Calculated properties

Crystal & Symmetry & System & Method & Remark & Result \\
\hline
Sb$_{2}$AsSe$_{2}$ & C2/m, monoclinic & hole carriers & r²SCAN+SOC & The undoped crystal's own electrons and holes change the coefficient by 10 μV/K or more up to 10¹⁹ per cm³ at 300 K, up to 10¹⁹ at 600 K and up to 10²⁰ at 900 K, and the second set's often at heavier doping and lower temperature too. Those values, of which some even have their sign reversed, hang on the gap, and on giving electrons and holes the same relaxation time. r2SCAN usually makes a gap too narrow. HSE06 gives these bands a gap of 0.29 eV & Seebeck coefficient at 900 K (doping 1e+18 per cm³) -75 μV/K; Seebeck coefficient at 900 K (doping 1e+19 per cm³) -33 μV/K; Seebeck coefficient at 900 K (doping 1e+20 per cm³) 163 μV/K; Seebeck coefficient at 900 K (doping 1e+21 per cm³) 88 μV/K \\
T2-Al$_{2}$MgC$_{2}$ & - & hole carriers & HSE06+SOC & - & Seebeck coefficient at 900 K (doping 1e+18 per cm³) 705 μV/K; Seebeck coefficient at 900 K (doping 1e+19 per cm³) 506 μV/K; Seebeck coefficient at 900 K (doping 1e+20 per cm³) 308 μV/K; Seebeck coefficient at 900 K (doping 1e+21 per cm³) 121 μV/K \\
ZnHgMg$_{2}$S$_{4}$ & I$\bar{4}$2m, tetragonal & hole carriers & HSE06+SOC & - & Seebeck coefficient at 900 K (doping 1e+18 per cm³) 778 μV/K; Seebeck coefficient at 900 K (doping 1e+19 per cm³) 579 μV/K; Seebeck coefficient at 900 K (doping 1e+20 per cm³) 382 μV/K; Seebeck coefficient at 900 K (doping 1e+21 per cm³) 194 μV/K \\
Zn$_{2}$CdSe$_{3}$ & Cc, monoclinic & n-type conduction & r²SCAN+SOC & - & Seebeck coefficient at 900 K (doping 1e+18 per cm³) -370 μV/K; Seebeck coefficient at 900 K (doping 1e+19 per cm³) -186 μV/K; Seebeck coefficient at 900 K (doping 1e+20 per cm³) -64 μV/K \\
PdRuZr$_{2}$Sb$_{2}$ & I$\bar{4}$2d, tetragonal & n-type conduction & HSE06+SOC & - & Seebeck coefficient at 900 K (doping 1e+18 per cm³) -626 μV/K; Seebeck coefficient at 900 K (doping 1e+19 per cm³) -465 μV/K; Seebeck coefficient at 900 K (doping 1e+20 per cm³) -272 μV/K; Seebeck coefficient at 900 K (doping 1e+21 per cm³) -108 μV/K \\
V$_{2}$ScBiO$_{8}$ & P$\bar{3}$m1, trigonal & n-type conduction & r²SCAN+SOC & - & Seebeck coefficient at 900 K (doping 1e+18 per cm³) -731 μV/K; Seebeck coefficient at 900 K (doping 1e+19 per cm³) -532 μV/K; Seebeck coefficient at 900 K (doping 1e+20 per cm³) -334 μV/K; Seebeck coefficient at 900 K (doping 1e+21 per cm³) -137 μV/K \\
V2O5 & Pnma & holes & r²SCAN+SOC & - & Seebeck coefficient at 900 K (doping 1e+18 per cm³) 863 μV/K; Seebeck coefficient at 900 K (doping 1e+19 per cm³) 664 μV/K; Seebeck coefficient at 900 K (doping 1e+20 per cm³) 466 μV/K; Seebeck coefficient at 900 K (doping 1e+21 per cm³) 269 μV/K \\
KBePO$_{4}$ (potassium beryllium phosphate) & Pna2$_{1}$, orthorhombic & hole carriers & r²SCAN+SOC & - & Seebeck coefficient at 900 K (doping 1e+18 per cm³) 807 μV/K; Seebeck coefficient at 900 K (doping 1e+19 per cm³) 608 μV/K; Seebeck coefficient at 900 K (doping 1e+20 per cm³) 410 μV/K; Seebeck coefficient at 900 K (doping 1e+21 per cm³) 216 μV/K \\